Computed values

compound & space group & system & functional & remark & result \\
\hline
Hf$_2$MoGa$_5$ & I4/mmm, #139 & neutral V$_{\mathrm{Mo}}$ center, supercell of 32 atoms & HSE06 & - & density of states within about 0.4 eV of the Fermi level 0.359 states/eV per atom \\
Mn$_3$FeNi$_{12}$ & Cmmm, #65 & neutral V$_{\mathrm{Ni}}$ center (site 4 of 5), supercell of 32 atoms & HSE06 & - & density of states within about 0.4 eV of the Fermi level 0.221 states/eV per atom; spin polarisation near the Fermi level -11.26 %; net spin moment of the cell 46.97 μB; largest spin moment on one atom 3.973 μB \\
NbMnPd$_2$ & P4/mmm, #123 & vanadium replacing niobium, 1 out of 8 & r²SCAN & doubtful & density of states within about 0.4 eV of the Fermi level 0.474 states/eV per atom; spin polarisation near the Fermi level -80.46 %; net spin moment of the cell 14.77 μB; largest spin moment on one atom 3.648 μB \\
MoSiC2 & P1 & neutral Si vacancy (site 1 of 3), 24-atom cell & r²SCAN & - & density of states within about 0.4 eV of the Fermi level 0.414 states/eV per atom \\
Ta$_2$PtAl$_3$ & R$\bar{3}$m, #166 & neutral Pt$_{\mathrm{Al}}$ center, supercell of 24 atoms & r²SCAN & - & density of states within about 0.4 eV of the Fermi level 0.513 states/eV per atom \\
CaLa$_2$Ru & C2/m, #12 & neutral H$_{\mathrm{i}}$ center, supercell of 24 atoms & r2SCAN+SOC & - & density of states within about 0.4 eV of the Fermi level 0.744 states/eV per atom \\
BaSr$_3$Pd & Pm$\bar{3}$m, #221 & - & MS-B86bl & - & density of states within about 0.4 eV of the Fermi level 0.836 states/eV per atom \\
L12 AuCu$_3$ & - & Mn$_{\mathrm{Au}}$ center, 1 out of 8 & r²SCAN & - & density of states within about 0.4 eV of the Fermi level 0.297 states/eV per atom; spin polarisation near the Fermi level -5.07 %; net spin moment of the cell 3.978 μB; largest spin moment on one atom 4.030 μB \\
VW$_3$Se$_8$ & Pmm2, #25 & neutral v$_{\mathrm{W}}$ center (site 1 of 3), supercell of 24 atoms & HSE06+D3(BJ) & - & density of states within about 0.4 eV of the Fermi level 0.168 states/eV per atom \\
MgCuP & P6$_3$/mmc, #194 & In$_{\mathrm{Mg}}$ center, 1 out of 24 & HSE06 & - & density of states within about 0.4 eV of the Fermi level 0.083 states/eV per atom \\
Ti8Al2C3NO2 & Cm & - & PBEsol & - & density of states within about 0.4 eV of the Fermi level 0.307 states/eV per atom; energy of mixing from Ti4AlC2O and Ti4AlN2O in the P-6m2 structure -14.91 meV/atom \\
Zr$_2$Ta$_2$MoC$_5$ & Cm, #8 & B$_{\mathrm{C}}$ center (next to 6 Ta), 1 out of 15 & HSE06 & - & density of states within about 0.4 eV of the Fermi level 0.228 states/eV per atom \\
Ti$_5$Al$_2$N$_3$ & R$\bar{3}$m, #166 & neutral Al$_{\mathrm{Ti}}$ center (site 2 of 3), supercell of 40 atoms & HISS & - & density of states within about 0.4 eV of the Fermi level 0.335 states/eV per atom \\
Ta3Ti2V2C7 & R-3m & F substituting for C (next to 6 Ta), 14.3% F & r²SCAN & - & density of states within about 0.4 eV of the Fermi level 0.391 states/eV per atom \\
MgLaPd2 & R-3m & - & r²SCAN & - & density of states within about 0.4 eV of the Fermi level 0.438 states/eV per atom \\
Sc$_4$TiAl$_3$ & P4/mmm, #123 & Hf$_{\mathrm{Sc}}$ center, 1 out of 16 & v2-sregTM & - & density of states within about 0.4 eV of the Fermi level 0.672 states/eV per atom; spin polarisation near the Fermi level 3.95 %; net spin moment of the cell 12.58 μB; largest spin moment on one atom 1.486 μB \\